crystal & functional & C–C separation in the transition state of the bond undergoing scission [Å] & absolute value of the transition-state imaginary frequency, frozen slab [cm^-1] & total net Bader charge of the adsorbed species in the TS geometry [e] & zero-point energy correction to the forward activation energy [eV] \\
\hline
the reaction cyclo[CCHCH(O)CHCHCH]* → CHCCHCHCHCHO* on Ru(0001) & rev-vdW-DF2 & 2.14 & 454 & -0.93 & -0.10 \\